Computed values

monoclinic Ge$_{2}$BiSb$_{3}$Se$_{8}$ (Pm, #6) by r2SCAN+rVV10 → density of states N(E) averaged over approximately E$_{F}$ ± 0.4 eV 0.323 states/eV per atom